DFT results

HfZrTi2O8 (No. 6)
functional: PET-OMat-S (machine-learned potential)
excess enthalpy over a mechanical mixture of P21/m ZrTiO4 and P21/m HfTiO4: -0.058 meV per atom